| crystal | system | theory | remark | result |
|---|---|---|---|---|
| baddeleyite-type HfO2 | V_Hf–Nb_Hf, in the lowest form on its migration path | hybrid DFT (HSE06) | a rival form or path lies close; not checked against measurements | minimum principal component of the elastic dipole tensor, charge state -3, Fermi level at the valence band maximum (positive for expansion) -2.3 eV; median eigenvalue of Pij for q = -3 and EF = Ev (positive = lattice expansion) 1.3 eV; highest principal component of the elastic dipole tensor, P_max (charge state -3, Fermi level at the valence band maximum, positive for expansion of the host) 14.5 eV |
| 4H-SiC | H_i–Cl_C, in its lowest form at each charge | DD-r²SCAN | not checked against measurements | minimum principal component of the elastic dipole tensor, charge state +1, Fermi level at the valence band maximum (positive for expansion) 18.3 eV; median eigenvalue of Pij for q = +1 and EF = Ev (positive = lattice expansion) 21.8 eV; highest principal component of the elastic dipole tensor, P_max (charge state +1, Fermi level at the valence band maximum, positive for expansion of the host) 22.9 eV |